First-principles data

Compound	Symmetry	System	Theory	Median phonon MFP for thermal transport [nm]	v$_{median}$ of heat-carrying phonons [km/s]	Median lifetime of heat-carrying phonons [ps]
S4 Sr1 Y2	Pnma	600 K	r²SCAN	11	2.6	3.4